According to DFT (LDA), ScGaK₂O₄ (P2/m, No. 10) has a conduction-band effective mass of 0.38 mₑ.
At the PBEsol+U level, Zn₂CdSeTe₂ (P3m1, No. 156) (remark: doubtful: the gap is so narrow that the bands may be inverted) shows a conduction-band effective mass of 0.06 mₑ.
According to DFT-PBEsol, SrMgNF (R3m, No. 160) has a conduction-band effective mass of 0.34 mₑ.
According to DFT-PBEsol, In₂SeBr₂Cl₂ (Fmmm, No. 69) has a conduction-band effective mass of 0.64 mₑ.
According to DFT-PBEsol, Co₂NbTaSi₂ (P4̄m2, No. 115) has a conduction-band effective mass of 0.22 mₑ.
According to r2SCAN+D3(BJ)-ATM, GaCuSTe (I2₁2₁2₁, No. 24) has a conduction-band effective mass of 0.12 mₑ.
At the DFT (r2SCAN) level, Zn₂CdMg₂Se₅ (I4̄m2, No. 119) shows a conduction-band effective mass of 0.16 mₑ.
At the AM05 level, ZnSr₂O₂Br₂ (C2/m, No. 12) shows a conduction-band effective mass of 0.35 mₑ.
According to MGGAC, BiCaO₃ (R3, No. 146) (remark: doubtful) has a conduction-band effective mass of 3.99 mₑ.
According to DFT-PBEsol, In₄RbI₅ (I4/m, No. 87) has a conduction-band effective mass of 0.36 mₑ.
According to DFT (r2SCAN), ordered KBr₀.₇₅Cl₀.₂₅ (Imm2, No. 44) has a conduction-band effective mass of 0.49 mₑ.
According to GLLB-SC, Zn₂CdBeS₄ (I4̄2m, No. 121) has a conduction-band effective mass of 0.23 mₑ.
According to DFT (r2SCAN), Rb2K2BeAs2 (R-3m) has a conduction-band effective mass of 0.29 mₑ.
According to AM05, In2Ga4PAs5 (Pmm2) (remark: doubtful: the gap is so narrow that the bands may be inverted) has a conduction-band effective mass of 0.02 mₑ.
At the vdW-DF2 level, MgK₂GeS₄ (I4̄2m, No. 121) shows a conduction-band effective mass of 0.82 mₑ.
According to r2SCAN+D4, Ga₂SSe₂ (I4₁md, No. 109) has a conduction-band effective mass of 0.24 mₑ.